{"formula": "tetragonal Pd2CuAl", "sg": "P4/mmm", "xc": "DFT-r2SCAN", "Im ε_inter at ħω = 3 eV": 8.6, "Im ε_inter at ħω = 5 eV": 4.4}
{"formula": "rhombohedral perovskite cesium germanium iodide", "xc": "r2SCAN with spin–orbit coupling", "spin-splitting energy ΔE (VB) [meV]": 0.00, "valence-band spin-splitting strength αv [eV Å]": 0.08, "conduction-band spin splitting Δc [meV]": 46, "conduction-band spin-splitting constant α [eV Å]": 0.88}
{"formula": "CaMgPt4", "sg": "F-43m", "xc": "DFT-r2SCAN", "⟨q_Bader⟩(Ca) [e]": 1.42, "⟨q_Bader⟩(Mg) [e]": 1.62, "⟨q_Bader⟩(Pt) [e]": -0.76}
{"formula": "tetragonal Ni12PtGe3", "sg": "P4/mmm", "xc": "DFT-r2SCAN", "net magnetic moment μ [μB per atom]": 0.25}